{"formula": "α-cristobalite SiO2(101) with 4.9 single silanols per nm²", "case": "O atom (in C4H12NO3Si; bonded to H and O; donating an H bond to O) of the adsorbed product of the step O-SiH2(NEt2)* + O3 → O-SiH(NEt2)(OOOH)* (earlier: SiH2(NEt2)2 binds at O-H and loses NEt2 as HNEt2), coverage 0.61 per nm²", "xc": "r2SCAN+rVV10", "remark": "the product may have lower forms", "length of the O–H bond [Å]": 0.98, "oxygen–oxygen bond length [Å]": 1.40, "H-to-acceptor separation in the H bond donated to oxygen [Å]": 2.01, "height above the topmost non-hydrogen atom of the adsorbate-free surface [Å]": 0.5}
{"formula": "shorted metal-ferroelectric-metal structure of Pca2_1 Hf₀.₅Zr₀.₅O₂(001) with Mo(110) as top and bottom electrodes", "case": "8 cation planes thick, ordered alloy, bcc Mo strained to fit the film, abrupt single-domain model, polarization relative to cubic fluorite, Ti replacing the metal in the top electrode's first plane", "xc": "r2SCAN+rVV10", "remark": "not checked against measurements", "energy per unit area for upward polarization relative to downward [J/m2]": 0.64, "bias VTE on the top electrode for degenerate ±P states (linear approximation) [V]": -0.64}
{"formula": "interstitial F at the Σ5 (310)[001] symmetric tilt grain boundary in θ-CuAl2", "case": "1.1 solute atoms/nm²", "xc": "PBEsol", "remark": "not checked against measurements; may include another fault beside the boundary", "segregation energy relative to the equivalent site in bulk CuAl₂ (negative if bound), most stable site [eV]": -0.03}
{"formula": "the gas-phase protolysis Si(CH3)(N(CH3)2)(NH2)2 + NH3 → Si(N(CH3)2)(NH2)3 + CH4", "xc": "r2SCAN-D4//ωB97X-D3(BJ)", "remark": "the same calculation in ωB97M-V missed its lab check on activation energies", "Δ‡H at 298 K (singlet PES, referenced to separated reactants) [kJ mol⁻¹]": 167.1}
{"formula": "(La, Sc) co-substituted perovskite BaTiO₃ (2 La on Ba sites and 2 Sc on Ti sites per 8 formula units)", "case": "Cm structure, one quasi-random supercell, no external stress, pseudo-cubic axes a, b, c from shortest to longest", "xc": "LDA", "remark": "not checked against measurements", "a-axis lattice constant [Å]": 3.953, "unit-cell dimension b [Å]": 3.965, "lattice constant c [Å]": 3.965, "formula-unit volume [Å³]": 62.13, "mean bridging-anion bond angle between neighbouring octahedra [degrees]": 172.4, "maximum deviation of the cell angles from 90° [degrees]": 0.3}
{"formula": "BAs", "sg": "F4̄3m", "case": "P_B substitutional defect at a 30° Shockley partial with B core, Burgers vector 1/6⟨112⟩, line along ⟨110⟩, glide plane (111), core structure: glide set, with its core atoms paired along the line, one defect per 13.5 Å of line", "xc": "r2SCAN", "remark": "not checked against measurements; includes the potential of a charged line, which depends on the cell", "Fermi level above the bulk VBM at which the defect at the core changes between charge states +2 and +1 [eV]": 0.56}
{"formula": "hydrogen–oxygen-vacancy complex in the vicinity of the Si(001)–Si₄O₅N₂ interface", "case": "0.6 Å into the a-Si₄O₅N₂ from interface 1", "xc": "HISS", "remark": "one site in one model; not checked against measurements", "passivation energy relative to H₂ molecules (negative if exothermic) with the Fermi level at Si midgap [eV]": -1.04}
{"formula": "a-InGaZnO₄ cooled at a rate of 3 × 10¹² K/s", "case": "In atom (bonded to 6 O; 3.53 Å from the defect) at an O vacancy (charge +2; the missing O was bonded to 2 In and 1 Ga; nearest metals In at 2.0 Å, Ga at 2.1 Å, Ga at 2.5 Å, In at 2.7 Å and Ga at 3.3 Å)", "xc": "r2SCAN", "remark": "such values missed their lab check, which had only other elements; a learned potential made the glass", "QCC C_Q for In-115 [MHz]": -111, "asymmetry parameter of the nuclear quadrupole interaction": 0.45}
{"formula": "H₂(a) → 2 H(a) over Rh(211) predosed with Cl to 5.6 atoms/nm²", "case": "cell cross-section 1.07 nm^2", "xc": "RPBE//rev-vdW-DF2", "activation barrier relative to the adsorbed reactant [eV]": 0.04, "activation barrier for the back reaction starting from separately adsorbed products [eV]": 0.48, "transition-state energy relative to the gas-phase reactant [eV]": 0.03, "ΔΔE_TS (covered − clean, each vs. gas phase) [eV]": 0.38}
{"formula": "Ge(110) with a monolayer of H (one on each outermost Ge atom)", "case": "etch step (*Ge)(*GeH)2Ge• + ClF3(g) → (*Ge)(*GeH)2GeF + ClF2(g) (the dangling bond taking F from ClF3), supercell cross-section 1.36 nm²", "xc": "r2SCAN+rVV10", "remark": "a structure isn't fully relaxed; other bonds change too", "zero-point energy correction to the reaction energy from separated reactants to separated products [eV]": -0.04}
{"formula": "amorphous In-Ga oxide (In:Ga = 1:5)", "case": "O atom (bonded to 1 In and 2 Ga at 1.84 to 2.10 Å), defect-free, quenched sample 5", "xc": "r2SCAN with semicore states", "remark": "such values missed their lab check; a learned potential made the glass", "¹⁷O quadrupolar coupling constant C_Q [MHz]": 5.48}
{"formula": "the reaction Al(CH3)2Cl* → Al(CH3)2* + Cl* on Al/Rh-terminated RhAl(110) precovered with 3.0 CH2CHCH2 per nm²", "case": "1.01 nm² cell", "xc": "rev-vdW-DF2", "remark": "this method missed its lab check on clean surfaces' barriers", "activation barrier relative to the adsorbed reactant [eV]": 0.67, "transition-state energy relative to the gas-phase reactant [eV]": -0.80, "ΔΔE_TS (covered − clean, each vs. gas phase) [eV]": 0.73}
{"formula": "manganese at the coincidence-lattice interface between the (111) face of Rh and the (001) face of TiN", "case": "one impurity atom per 1.00 nm², near-coincidence match of 16:11 surface cells, in-plane rotation 4.3°, misfit accommodated by straining TiN 2.4% and -0.8%", "xc": "PBEsol", "remark": "not checked against measurements; an idealized interface, with no sites tried inside the TiN", "lowest segregation energy, referenced to a substitutional site in bulk Rh (negative values favour segregation) [eV]": -0.04}
{"formula": "ZrN(100) surface carrying 1.2 adsorbed chlorine atoms per nm², with no adsorbates beforehand", "case": "0.84 nm^2 surface supercell", "xc": "r2SCAN+rVV10", "remark": "from a provisional projection", "initial-state average ICOHP of the back bonds to N left unbroken, for surface Zr that gains 1 added Cl neighbours [eV]": -3.68, "final-state average ICOHP of the unbroken back bonds to N of surface Zr atoms having 1 added Cl neighbours [eV]": -3.34}
{"formula": "cubic Y₂O₃", "case": "substitutional N impurity at the O site, net spin moment: 2 μB for charge +3, 1 μB for charge +2", "xc": "HISS", "remark": "it has rearranged away from the named sites; one charge is never the lowest (negative U); such values missed their lab check", "Franck–Condon relaxation energy in charge state +3 after a vertical transition from charge state +2 [eV]": 1.45, "Huang–Rhys S of the final charge state +3 after a vertical transition at the geometry of charge state +2": 33, "effective harmonic phonon energy of the q = +3 potential energy curve in the +3/+2 configuration coordinate diagram [meV]": 40, "Franck–Condon relaxation energy in charge state +2 after a vertical transition from charge state +3 [eV]": 1.43, "Huang–Rhys S of the final charge state +2 after a vertical transition at the geometry of charge state +3": 34, "effective harmonic phonon energy of the q = +2 potential energy curve in the +3/+2 configuration coordinate diagram [meV]": 38}
{"formula": "the reaction Ru(acac)2(CO)2(g) + 11 CH3CH2OH(g) → Ru(s) + 11 CH3CHO(g) + 6 C2H4(g) + 6 H2O(g)", "case": "acac: acetylacetonate", "xc": "optB88-vdW//rev-vdW-DF2", "remark": "this method missed its lab check, putting depositions too far uphill", "electronic energy change of the reaction, ΔE [eV]": 9.35, "free energy of reaction, ΔGr, at 200 °C and a partial pressure of 1 bar for each gas [eV]": -0.60, "free energy of reaction, ΔGr, at 300 °C and a partial pressure of 1 bar for each gas [eV]": -2.37, "free energy of reaction, ΔGr, at 400 °C and a partial pressure of 1 bar for each gas [eV]": -4.12}
{"formula": "wurtzite-structure AlN containing 8.33 at.% zinc and 8.33 at.% titanium relative to total cations", "case": "ε = -2% (biaxial), (0001) film, Al₄₀Zn₄Ti₄N₄₈ SQS supercell, collective wurtzite-to-wurtzite inversion via the layered-hexagonal geometry", "xc": "HSE06 on r2SCAN+rVV10 geometries", "computed E_gap (at the transition state) [eV]": 2.41}
{"formula": "hydroxylated α-Al₂O₃ (0001) facet with bridge-bonded OH at a surface concentration of 15.3/nm²", "case": "surface O atom (bonded to Al, and to W of the adsorbate; 0.7 Å above the adsorbate-free surface's top heavy atom) beside the adsorbed product of the step O-H* + WCl5 → O-WCl4* + HCl, surface coverage 0.73 nm⁻²", "xc": "r2SCAN ΔSCF on r2SCAN+rVV10 geometries", "remark": "its lab check passed, but had no case like this; the product may have lower forms", "O 1s binding energy (referenced to the vacuum level of the adsorbate-free surface, calibrated to one measured line) [eV]": 536.28, "O 1s CLS relative to the substrate component [eV]": 2.04, "initial-state component of the O 1s binding energy shift with respect to the substrate line [eV]": 2.90, "final-state (screening) contribution to the O 1s binding energy shift from the substrate line [eV]": -0.86}
{"formula": "reactant complex of the gas-phase oxidative addition NbHCp2 + Si2H6 → NbH(SiH3)2Cp2", "case": "spin multiplicity 3", "xc": "ωB97X-D3(BJ)", "length of the Si-Si bond cleaved in the reaction [Å]": 2.33, "Mayer index for the Si–Si bond that undergoes scission": 0.94, "bond distance d_Nb–Si of the shorter bond created by the reaction [Å]": 4.00, "MBO of the shorter Nb–Si bond formed by the reaction": 0.04, "Nb–Si distance for the longer bond formed in the reaction [Å]": 4.15, "Nb–Si bond order (Mayer) for the longer of the bonds formed in the reaction": 0.02}
{"formula": "TiSi₂", "sg": "Fddd", "case": "substitutional Ca impurity at the Si site, element-rich limits at μi = μi(pure element) or where a vacancy formation energy reaches zero, other compounds neglected", "xc": "optB86b-vdW on r2SCAN geometries", "remark": "not checked against measurements", "heat of solution of bulk calcium at the Ti-rich limit [eV]": 1.92, "heat of solution of bulk calcium at the Si-rich limit [eV]": 2.75}
{"formula": "Ni3Si", "sg": "Pm-3m", "case": "Ag on Ni's site", "xc": "r2SCAN", "remark": "not checked against measurements", "solution energy of Ag relative to bulk Ag and bulk Ni [eV]": 1.98}
{"formula": "the reaction IrH(CO)4* → Ir(CO)4* + H* on Ir(111) precovered with 5.8 CO per nm²", "case": "1.03 nm² cell", "xc": "RPBE//rev-vdW-DF2", "remark": "the layer rearranges into a higher form than its reference, and a lower one may exist; an adsorbed state may be short-lived; it may split as it lands; only an estimate, as no saddle converged; the reactant is unbound in this method, so this means little", "activation barrier relative to the adsorbed reactant [eV]": 0.19}
{"formula": "the aqueous oxidation of the Ge-Ge bond of GeH(GeH3)2-GeH3 (a cluster model of germanium) by H2O2 with HF", "case": "3 further explicit waters, etchant at 1 mol/L, its parts already together, one-step oxidation", "xc": "LC-ωPBE-D3(BJ)/SMD//B3LYP-D4", "remark": "this method missed its lab check", "relative Gibbs energy of the pre-reactive complex (25 °C, separated reactants as zero) [kJ mol⁻¹]": 16.6, "ΔG‡ relative to separated reactants for 2 Ge-O bonds forming, Ge-Ge bond breaking, O-O bond breaking and H transfer, 25 °C [kJ mol⁻¹]": 185.6, "G_rel of the product complex (25 °C, reference: infinitely separated reactants) [kJ mol⁻¹]": -328.4}
{"formula": "one carbon atom introduced into the amorphous Mo₂C structure", "case": "average over structural realizations, tunnelling omitted", "xc": "r2SCAN + harmonic transition-state theory", "remark": "not checked against measurements; a most stable site has a host atom moved to another place, and a lower one may have been missed; mostly host atoms move at a saddle, so the prefactor is poor; exchange with the host's own atoms wasn't searched, and may be easier; for H in metallic glasses such barriers are mostly above the measured ones; a learned potential made the glass; may be off by several orders of magnitude", "log₁₀ D (D in m²/s) at 25 °C": -52.2, "log₁₀ D (D in m²/s) at 100 °C": -43.1, "log₁₀ D (D in m²/s) at 400 °C": -26.8}